Calculated properties

According to r2SCAN, initial state alone, CaLaNiN (Cmcm) (element: Ni) has a mean initial-state E<sub>B</sub>(Ni 2p3/2) of 852.10 eV and a maximum Ni 2p3/2 BE difference between sites (initial-state estimate) of 0.00 eV. At the r2SCAN, initial state alone level, LaNiN (P42/mmc) (element: Ni) shows a mean initial-state E<sub>B</sub>(Ni 2p3/2) of 852.75 eV and a maximum Ni 2p3/2 BE difference between sites (initial-state estimate) of 0.00 eV.